| compound | space group | method | result |
|---|---|---|---|
| Ba8P4OF2 | I4/mmm | r2SCAN+rVV10 | mean Bader effective charge QB of Ba 1.38 e; mean Bader effective charge QB of P -1.95 e; mean Bader effective charge QB of O -1.47 e; mean Bader effective charge QB of F -0.88 e |
| Sr8RuIr3O16 | I-4 | DFT-r2SCAN | mean Bader effective charge QB of Sr 1.60 e; mean Bader effective charge QB of Ru 1.92 e; mean Bader effective charge QB of Ir 1.68 e; mean Bader effective charge QB of O -1.23 e |
| Rb2BaSnSb2 | Pmc21 | r2SCAN+rVV10 | mean Bader effective charge QB of Rb 0.71 e; mean Bader effective charge QB of Ba 1.28 e; mean Bader effective charge QB of Sn -0.09 e; mean Bader effective charge QB of Sb -1.30 e |
| Ba3CrHf2O9 | C2/m | r2SCAN+U | mean Bader effective charge QB of Ba 1.57 e; mean Bader effective charge QB of Cr 2.10 e; mean Bader effective charge QB of Hf 2.66 e; mean Bader effective charge QB of O -1.35 e |
| Rb2PaOs3O12 | C2 | DFT-r2SCAN | mean Bader effective charge QB of Rb 0.92 e; mean Bader effective charge QB of Pa 2.97 e; mean Bader effective charge QB of Os 2.56 e; mean Bader effective charge QB of O -1.04 e |
| Ag(O2)F | P21 | r2SCAN+rVV10 | mean Bader effective charge QB of Ag 1.00 e; mean Bader effective charge QB of O -0.14 e; mean Bader effective charge QB of F -0.72 e |
| Sr5LaTe6 | C2/m | r2SCAN+rVV10 | mean Bader effective charge QB of Sr 1.45 e; mean Bader effective charge QB of La 1.67 e; mean Bader effective charge QB of Te -1.49 e |
| Ca2Pt4Zn3Al | P-4m2 | DFT-r2SCAN | mean Bader effective charge QB of Ca 1.47 e; mean Bader effective charge QB of Pt -1.45 e; mean Bader effective charge QB of Zn 0.33 e; mean Bader effective charge QB of Al 1.87 e |
| CsPCl6 | R-3m | r2SCAN+rVV10 | mean Bader effective charge QB of Cs 0.90 e; mean Bader effective charge QB of P 2.14 e; mean Bader effective charge QB of Cl -0.51 e |
| CrMnFeAs | F-43m | DFT-r2SCAN | mean Bader effective charge QB of Cr 0.55 e; mean Bader effective charge QB of Mn 0.34 e; mean Bader effective charge QB of Fe -0.03 e; mean Bader effective charge QB of As -0.87 e |
| CH6Br3CaP | P1 | r2SCAN+rVV10 | mean Bader effective charge QB of Ca 1.54 e; mean Bader effective charge QB of C -0.79 e; mean Bader effective charge QB of P 2.69 e; mean Bader effective charge QB of H -0.19 e; mean Bader effective charge QB of Br -0.78 e |
| PaGeMoO6 | P-31c | r2SCAN+U | mean Bader effective charge QB of Pa 2.98 e; mean Bader effective charge QB of Ge 2.51 e; mean Bader effective charge QB of Mo 2.06 e; mean Bader effective charge QB of O -1.26 e |
| BaSr3Mg8 | R3m | DFT-r2SCAN | mean Bader effective charge QB of Ba 0.90 e; mean Bader effective charge QB of Sr 1.18 e; mean Bader effective charge QB of Mg -0.56 e |
| ScCo2B2C | I4/mmm | DFT-r2SCAN | mean Bader effective charge QB of Sc 1.78 e; mean Bader effective charge QB of Co -0.04 e; mean Bader effective charge QB of B 0.42 e; mean Bader effective charge QB of C -2.53 e |
| Nb6CP2 | C2/m | DFT-r2SCAN | mean Bader effective charge QB of Nb 0.84 e; mean Bader effective charge QB of C -1.86 e; mean Bader effective charge QB of P -1.59 e |
| Sc2ZrRu | Immm | DFT-r2SCAN | mean Bader effective charge QB of Sc 1.11 e; mean Bader effective charge QB of Zr 0.44 e; mean Bader effective charge QB of Ru -2.66 e |
| GaZr4S8 | F-43m | DFT-r2SCAN | mean Bader effective charge QB of Ga 1.21 e; mean Bader effective charge QB of Zr 2.04 e; mean Bader effective charge QB of S -1.17 e |
| Mg5Pd3Zn | P63/mcm | DFT-r2SCAN | mean Bader effective charge QB of Mg 1.54 e; mean Bader effective charge QB of Pd -2.37 e; mean Bader effective charge QB of Zn -0.58 e |
| C16H17BrN2O4 | P-1 | r2SCAN+rVV10 | mean Bader effective charge QB of C 0.39 e; mean Bader effective charge QB of H 0.06 e; mean Bader effective charge QB of O -1.17 e; mean Bader effective charge QB of N -1.28 e; mean Bader effective charge QB of Br -0.16 e |
| Sr17Ta10S42 | P1 | r2SCAN+rVV10 | mean Bader effective charge QB of Sr 1.56 e; mean Bader effective charge QB of Ta 2.14 e; mean Bader effective charge QB of S -1.14 e |
| SrIrSi | Cmce | DFT-r2SCAN | mean Bader effective charge QB of Sr 1.45 e; mean Bader effective charge QB of Ir -2.42 e; mean Bader effective charge QB of Si 0.98 e |
| Ti2PdAuAl2 | P-6m2 | DFT-r2SCAN | mean Bader effective charge QB of Ti 1.27 e; mean Bader effective charge QB of Pd -2.46 e; mean Bader effective charge QB of Au -2.81 e; mean Bader effective charge QB of Al 1.36 e |
| Cr3GaC2 | P63/mmc | DFT-r2SCAN | mean Bader effective charge QB of Cr 1.15 e; mean Bader effective charge QB of Ga -0.42 e; mean Bader effective charge QB of C -1.52 e |
| RaEuSi4N7 | P63mc | DFT-r2SCAN | mean Bader effective charge QB of Ra 1.51 e; mean Bader effective charge QB of Eu 1.98 e; mean Bader effective charge QB of Si 3.12 e; mean Bader effective charge QB of N -2.28 e |